Simulation summary

[hybrid DFT (HSE06)] NiMnTi2O6 (P1): Eg (HSE06) = 2.69 eV
[hybrid DFT (HSE06)] MnUO4 (Imma): Eg (HSE06) = 1.96 eV
[hybrid DFT (HSE06)] V2O2N (C2/m): Eg (HSE06) = 1.43 eV
[hybrid DFT (HSE06)] NaNb3O6 (Immm): Eg (HSE06) = 0.17 eV